DFT results

Q: What does PBEsol give for HfZrFe7 (space group C2/m) (superlattice with 2/2 periodicity)?
A: The average distance between Zr and its 16 nearest neighbours is 2.874 Å and the average distance between Hf and its 16 nearest neighbours is 2.869 Å.